Simulation summary

At the r²SCAN level, BaMg2CoH8 (barium magnesium cobalt hydride) (Pmmm, orthorhombic) shows a net magnetic moment μ of 0.00 Bohr magnetons per atom. At the r²SCAN level, ZrNbTlC (zirconium niobium thallium carbide) (P63mc, hexagonal) shows an atomic volume of 17.2 Å^3/atom. At the r²SCAN+U level, LiFeCr2O6 (lithium iron chromium oxide) (R3, rhombohedral) shows an atomic volume of 9.3 Å^3/atom. At the r²SCAN+rVV10 level, chalcopyrite ZnSnAs2 (I-42d) shows a calculated Kane energy at the minimum direct band gap of 14.51 eV. According to rev-vdW-DF2, LiPaN2 (lithium protactinium nitride) (R-3m, rhombohedral) has an atomic volume of 12.5 Å^3/atom. At the PBEsol, from the optical spectrum level, TlBa2BiO6 (thallium barium bismuth oxide) (Fm-3m, cubic) (wavelength: 633, thickness: 200) shows a plasma frequency of the conduction electrons of 1.58 eV. At the r²SCAN level, KZn4As3 (potassium zinc arsenide) (R-3m, rhombohedral) shows an E_f of -0.38 eV/atom. According to r²SCAN, Zn7BeSi4O16 (P2, monoclinic) (remark: without LO-TO splitting) has a highest Γ-point phonon frequency of 966 cm⁻¹.